- Cu3Mo2O9 [P-1]: r2SCAN+U, at 0 K, by one route spontaneous polarisation 0 μC/cm²
- Na2TiMoO6 [#146]: r2SCAN+U, at 0 K, by one route spontaneous polarisation 63.8 μC/cm²
- SrTi2SnO6 [#38]: r2SCAN, at 0 K, by one route spontaneous polarisation 131.1 μC/cm²
- orthorhombic lanthanum ferrite [#62]: r2SCAN+U, at 0 K, by one route spontaneous polarisation 0 μC/cm²